Simulation summary

At the r2SCAN+rVV10 level, melt-quenched amorphous Hf0.66Ta0.21Si0.13O2.105 (remark: a learned potential made the glass; this method failed its lab check; its conductivities tend to be low) shows a Allen-Feldman thermal conductivity (600 K) of 0.845 W/(m K).
At the r2SCAN+rVV10 level, melt-quenched amorphous As19S44Se37 (remark: a learned potential made the glass; this method failed its lab check; its conductivities tend to be low) shows a Allen-Feldman thermal conductivity (100 K) of 0.122 W/(m K), a Allen-Feldman thermal conductivity (150 K) of 0.128 W/(m K), a Allen-Feldman thermal conductivity (200 K) of 0.130 W/(m K), a Allen-Feldman thermal conductivity (250 K) of 0.132 W/(m K), a Allen-Feldman thermal conductivity (400 K) of 0.133 W/(m K) and a Allen-Feldman thermal conductivity (500 K) of 0.134 W/(m K).
According to r2SCAN+rVV10, melt-quenched amorphous Si0.52B0.25Zr0.23O1.875 (remark: a learned potential made the glass; this method failed its lab check; its conductivities tend to be low) has a Allen-Feldman thermal conductivity (100 K) of 0.381 W/(m K), a Allen-Feldman thermal conductivity (150 K) of 0.504 W/(m K), a Allen-Feldman thermal conductivity (200 K) of 0.588 W/(m K), a Allen-Feldman thermal conductivity (250 K) of 0.648 W/(m K), a Allen-Feldman thermal conductivity (400 K) of 0.760 W/(m K) and a Allen-Feldman thermal conductivity (500 K) of 0.803 W/(m K).
According to r2SCAN+rVV10, amorphous Al54B46 oxide (remark: a learned potential made the glass; this method failed its lab check; its conductivities tend to be low) has a Allen-Feldman thermal conductivity (100 K) of 0.428 W/(m K), a Allen-Feldman thermal conductivity (150 K) of 0.631 W/(m K), a Allen-Feldman thermal conductivity (200 K) of 0.783 W/(m K), a Allen-Feldman thermal conductivity (250 K) of 0.896 W/(m K), a Allen-Feldman thermal conductivity (400 K) of 1.09 W/(m K) and a Allen-Feldman thermal conductivity (500 K) of 1.16 W/(m K).
At the r2SCAN+rVV10 level, amorphous Sb43Ge24Se26Te7 (remark: a learned potential made the glass; this method failed its lab check; its conductivities tend to be low) shows a Allen-Feldman thermal conductivity (600 K) of 0.164 W/(m K).
According to r2SCAN+rVV10, melt-quenched amorphous La0.7Al0.15Zr0.1Hf0.05O1.575 (remark: a learned potential made the glass; this method failed its lab check; its conductivities tend to be low) has a Allen-Feldman thermal conductivity (100 K) of 0.421 W/(m K), a Allen-Feldman thermal conductivity (150 K) of 0.559 W/(m K), a Allen-Feldman thermal conductivity (200 K) of 0.650 W/(m K), a Allen-Feldman thermal conductivity (250 K) of 0.710 W/(m K), a Allen-Feldman thermal conductivity (400 K) of 0.797 W/(m K) and a Allen-Feldman thermal conductivity (500 K) of 0.822 W/(m K).
At the r2SCAN+rVV10 level, melt-quenched amorphous In11Se52Sn7Te30 (remark: a learned potential made the glass; this method failed its lab check; its conductivities tend to be low) shows a Allen-Feldman thermal conductivity (100 K) of 0.140 W/(m K), a Allen-Feldman thermal conductivity (150 K) of 0.146 W/(m K), a Allen-Feldman thermal conductivity (200 K) of 0.149 W/(m K), a Allen-Feldman thermal conductivity (250 K) of 0.150 W/(m K), a Allen-Feldman thermal conductivity (400 K) of 0.152 W/(m K) and a Allen-Feldman thermal conductivity (500 K) of 0.152 W/(m K).
At the r2SCAN+rVV10 level, melt-quenched amorphous Hf0.89Al0.11O1.945 (remark: a learned potential made the glass; this method failed its lab check; its conductivities tend to be low) shows a Allen-Feldman thermal conductivity (100 K) of 0.405 W/(m K), a Allen-Feldman thermal conductivity (150 K) of 0.559 W/(m K), a Allen-Feldman thermal conductivity (200 K) of 0.679 W/(m K), a Allen-Feldman thermal conductivity (250 K) of 0.768 W/(m K), a Allen-Feldman thermal conductivity (400 K) of 0.915 W/(m K) and a Allen-Feldman thermal conductivity (500 K) of 0.961 W/(m K).
According to r2SCAN+rVV10, amorphous Si69Zr18Al13 oxynitride with 58% N (remark: a learned potential made the glass; this method failed its lab check; its conductivities tend to be low) has a Allen-Feldman thermal conductivity (100 K) of 0.409 W/(m K), a Allen-Feldman thermal conductivity (150 K) of 0.624 W/(m K), a Allen-Feldman thermal conductivity (200 K) of 0.789 W/(m K), a Allen-Feldman thermal conductivity (250 K) of 0.913 W/(m K), a Allen-Feldman thermal conductivity (400 K) of 1.13 W/(m K) and a Allen-Feldman thermal conductivity (500 K) of 1.21 W/(m K).
At the r2SCAN+rVV10 level, melt-quenched amorphous Al0.79Nb0.21O1.71 (remark: a learned potential made the glass; this method failed its lab check; its conductivities tend to be low) shows a Allen-Feldman thermal conductivity (600 K) of 1.56 W/(m K).
At the r2SCAN+rVV10 level, melt-quenched amorphous Ge17Se74Te9 (remark: a learned potential made the glass; this method failed its lab check; its conductivities tend to be low) shows a Allen-Feldman thermal conductivity (100 K) of 0.118 W/(m K), a Allen-Feldman thermal conductivity (150 K) of 0.124 W/(m K), a Allen-Feldman thermal conductivity (200 K) of 0.126 W/(m K), a Allen-Feldman thermal conductivity (250 K) of 0.128 W/(m K), a Allen-Feldman thermal conductivity (400 K) of 0.129 W/(m K) and a Allen-Feldman thermal conductivity (500 K) of 0.129 W/(m K).
At the r2SCAN+rVV10 level, melt-quenched amorphous Si–C–N–H (10 at.% Si, 63 at.% C, 7 at.% N and 20 at.% H, 2.733 g/cc) (remark: a learned potential made the glass; the glass is under strong stress; this method failed its lab check; its conductivities tend to be low) shows a Allen-Feldman thermal conductivity (600 K) of 2.02 W/(m K).
At the r2SCAN+rVV10 level, melt-quenched amorphous Al0.58Si0.35Ba0.07O1.64 (remark: a learned potential made the glass; this method failed its lab check; its conductivities tend to be low) shows a Allen-Feldman thermal conductivity (100 K) of 0.424 W/(m K), a Allen-Feldman thermal conductivity (150 K) of 0.628 W/(m K), a Allen-Feldman thermal conductivity (200 K) of 0.776 W/(m K), a Allen-Feldman thermal conductivity (250 K) of 0.884 W/(m K), a Allen-Feldman thermal conductivity (400 K) of 1.07 W/(m K) and a Allen-Feldman thermal conductivity (500 K) of 1.13 W/(m K).
According to r2SCAN+rVV10, melt-quenched amorphous Si–N–H (69 at.% Si, 11 at.% N and 20 at.% H, 2.355 g/cc) (remark: a learned potential made the glass; this method failed its lab check; its conductivities tend to be low) has a Allen-Feldman thermal conductivity (100 K) of 0.390 W/(m K), a Allen-Feldman thermal conductivity (150 K) of 0.518 W/(m K), a Allen-Feldman thermal conductivity (200 K) of 0.596 W/(m K), a Allen-Feldman thermal conductivity (250 K) of 0.644 W/(m K), a Allen-Feldman thermal conductivity (400 K) of 0.711 W/(m K) and a Allen-Feldman thermal conductivity (500 K) of 0.730 W/(m K).
According to r2SCAN+rVV10, melt-quenched amorphous In0.46Zn0.35Sn0.19O1.42 (remark: a learned potential made the glass; this method failed its lab check; its conductivities tend to be low) has a Allen-Feldman thermal conductivity (600 K) of 0.903 W/(m K).
According to r2SCAN+rVV10, melt-quenched amorphous Ge43Se19Te38 (remark: a learned potential made the glass; this method failed its lab check; its conductivities tend to be low) has a Allen-Feldman thermal conductivity (100 K) of 0.148 W/(m K), a Allen-Feldman thermal conductivity (150 K) of 0.155 W/(m K), a Allen-Feldman thermal conductivity (200 K) of 0.158 W/(m K), a Allen-Feldman thermal conductivity (250 K) of 0.159 W/(m K), a Allen-Feldman thermal conductivity (400 K) of 0.161 W/(m K) and a Allen-Feldman thermal conductivity (500 K) of 0.161 W/(m K).
According to r2SCAN+rVV10, melt-quenched amorphous As20Ge21S59 (remark: a learned potential made the glass; this method failed its lab check; its conductivities tend to be low) has a Allen-Feldman thermal conductivity (600 K) of 0.208 W/(m K).
At the r2SCAN+rVV10 level, melt-quenched amorphous Sn0.52In0.26Ga0.22O1.76 (remark: a learned potential made the glass; this method failed its lab check; its conductivities tend to be low) shows a Allen-Feldman thermal conductivity (100 K) of 0.436 W/(m K), a Allen-Feldman thermal conductivity (150 K) of 0.582 W/(m K), a Allen-Feldman thermal conductivity (200 K) of 0.684 W/(m K), a Allen-Feldman thermal conductivity (250 K) of 0.756 W/(m K), a Allen-Feldman thermal conductivity (400 K) of 0.868 W/(m K) and a Allen-Feldman thermal conductivity (500 K) of 0.902 W/(m K).
According to r2SCAN+rVV10, melt-quenched amorphous Ge5Se40Te55 (remark: a learned potential made the glass; this method failed its lab check; its conductivities tend to be low) has a Allen-Feldman thermal conductivity (600 K) of 0.133 W/(m K).
According to r2SCAN+rVV10, melt-quenched amorphous Si–N–H (68 at.% Si, 12 at.% N and 20 at.% H, 2.341 g/cc) (remark: a learned potential made the glass; this method failed its lab check; its conductivities tend to be low) has a Allen-Feldman thermal conductivity (100 K) of 0.381 W/(m K), a Allen-Feldman thermal conductivity (150 K) of 0.502 W/(m K), a Allen-Feldman thermal conductivity (200 K) of 0.575 W/(m K), a Allen-Feldman thermal conductivity (250 K) of 0.620 W/(m K), a Allen-Feldman thermal conductivity (400 K) of 0.683 W/(m K) and a Allen-Feldman thermal conductivity (500 K) of 0.701 W/(m K).
At the r2SCAN+rVV10 level, melt-quenched amorphous Si–C–H (25 at.% Si, 61 at.% C and 14 at.% H, 2.290 g/cc) (remark: a learned potential made the glass; this method failed its lab check; its conductivities tend to be low) shows a Allen-Feldman thermal conductivity (100 K) of 0.407 W/(m K), a Allen-Feldman thermal conductivity (150 K) of 0.625 W/(m K), a Allen-Feldman thermal conductivity (200 K) of 0.787 W/(m K), a Allen-Feldman thermal conductivity (250 K) of 0.907 W/(m K), a Allen-Feldman thermal conductivity (400 K) of 1.11 W/(m K) and a Allen-Feldman thermal conductivity (500 K) of 1.19 W/(m K).
At the r2SCAN+rVV10 level, melt-quenched amorphous Ti0.13Te0.87O2 (remark: a learned potential made the glass; this method failed its lab check; its conductivities tend to be low) shows a Allen-Feldman thermal conductivity (600 K) of 0.655 W/(m K).
According to r2SCAN+rVV10, melt-quenched amorphous Ga0.64In0.36O1.5 (remark: a learned potential made the glass; this method failed its lab check; its conductivities tend to be low) has a Allen-Feldman thermal conductivity (100 K) of 0.462 W/(m K), a Allen-Feldman thermal conductivity (150 K) of 0.605 W/(m K), a Allen-Feldman thermal conductivity (200 K) of 0.701 W/(m K), a Allen-Feldman thermal conductivity (250 K) of 0.767 W/(m K), a Allen-Feldman thermal conductivity (400 K) of 0.871 W/(m K) and a Allen-Feldman thermal conductivity (500 K) of 0.902 W/(m K).
At the r2SCAN+rVV10 level, melt-quenched amorphous Sn0.73W0.19In0.08O2.15 (remark: a learned potential made the glass; this method failed its lab check; its conductivities tend to be low) shows a Allen-Feldman thermal conductivity (100 K) of 0.361 W/(m K), a Allen-Feldman thermal conductivity (150 K) of 0.472 W/(m K), a Allen-Feldman thermal conductivity (200 K) of 0.548 W/(m K), a Allen-Feldman thermal conductivity (250 K) of 0.602 W/(m K), a Allen-Feldman thermal conductivity (400 K) of 0.688 W/(m K) and a Allen-Feldman thermal conductivity (500 K) of 0.715 W/(m K).
According to r2SCAN+rVV10, melt-quenched amorphous Sn0.29Zn0.29In0.28Ge0.14O1.57 (remark: a learned potential made the glass; this method failed its lab check; its conductivities tend to be low) has a Allen-Feldman thermal conductivity (600 K) of 0.834 W/(m K).
At the r2SCAN+rVV10 level, melt-quenched amorphous Al0.81Ta0.07Hf0.06La0.06O1.6 (remark: a learned potential made the glass; this method failed its lab check; its conductivities tend to be low) shows a Allen-Feldman thermal conductivity (600 K) of 1.41 W/(m K).
According to r2SCAN+rVV10, melt-quenched amorphous Ta0.58Pb0.31Al0.11O1.925 (remark: a learned potential made the glass; this method failed its lab check; its conductivities tend to be low) has a Allen-Feldman thermal conductivity (600 K) of 0.618 W/(m K).
At the r2SCAN+rVV10 level, melt-quenched amorphous La0.49Ti0.23Zr0.16Sc0.12O1.695 (remark: a learned potential made the glass; this method failed its lab check; its conductivities tend to be low) shows a Allen-Feldman thermal conductivity (600 K) of 0.948 W/(m K).
According to r2SCAN+rVV10, melt-quenched amorphous Zr0.5Ti0.33Bi0.17O1.915 (remark: a learned potential made the glass; this method failed its lab check; its conductivities tend to be low) has a Allen-Feldman thermal conductivity (100 K) of 0.422 W/(m K), a Allen-Feldman thermal conductivity (150 K) of 0.613 W/(m K), a Allen-Feldman thermal conductivity (200 K) of 0.752 W/(m K), a Allen-Feldman thermal conductivity (250 K) of 0.852 W/(m K), a Allen-Feldman thermal conductivity (400 K) of 1.01 W/(m K) and a Allen-Feldman thermal conductivity (500 K) of 1.06 W/(m K).
According to r2SCAN+rVV10, melt-quenched amorphous As9Ge16P7Se68 (remark: a learned potential made the glass; this method failed its lab check; its conductivities tend to be low) has a Allen-Feldman thermal conductivity (100 K) of 0.128 W/(m K), a Allen-Feldman thermal conductivity (150 K) of 0.136 W/(m K), a Allen-Feldman thermal conductivity (200 K) of 0.139 W/(m K), a Allen-Feldman thermal conductivity (250 K) of 0.141 W/(m K), a Allen-Feldman thermal conductivity (400 K) of 0.143 W/(m K) and a Allen-Feldman thermal conductivity (500 K) of 0.144 W/(m K).
According to r2SCAN+rVV10, amorphous Al92Zr8 oxide (remark: a learned potential made the glass; this method failed its lab check; its conductivities tend to be low) has a Allen-Feldman thermal conductivity (100 K) of 0.535 W/(m K), a Allen-Feldman thermal conductivity (150 K) of 0.864 W/(m K), a Allen-Feldman thermal conductivity (200 K) of 1.12 W/(m K), a Allen-Feldman thermal conductivity (250 K) of 1.31 W/(m K), a Allen-Feldman thermal conductivity (400 K) of 1.64 W/(m K) and a Allen-Feldman thermal conductivity (500 K) of 1.74 W/(m K).
According to r2SCAN+rVV10, amorphous Al60Hf40 oxide (remark: a learned potential made the glass; this method failed its lab check; its conductivities tend to be low) has a Allen-Feldman thermal conductivity (600 K) of 1.20 W/(m K).